First-principles data

Compound	Space group	System	Functional	Theoretical smallest direct gap [eV]
HfGeSi2O8	Immm	-	LAK	3.337
ordered Sc0.75Al0.25N	P-6m2	-	HSE	2.951
TiSiC2	R3m	+1.5% biaxial strain in the (0001) plane, other dimensions held	GGA-PBE	1.428
PdCdP4	Pc	-	HSEsol	1.071